Computed values

r²SCAN gives La$_2$NiIr$_3$ (R$\bar{3}$m) an unscreened Drude plasma energy of 3.42 eV, a lowest bulk plasmon energy of 12.87 eV, a quasi-static Q$_{LSPR}$ (−ε$_1$/ε$_2$) at 633 nm of 0.36, a total solar absorptance of an opaque surface of 38 %, a visible transmittance T$_{vis}$ at a film thickness of 10 nm of 23 % and a spectral width of the indefinite-permittivity range of 0.00 eV.

r2SCAN+rVV10 gives Y2In3PaTe6 (C2/m) a Te 5p PDOS at E$_F$ (states/eV/Te atom) of 0.040.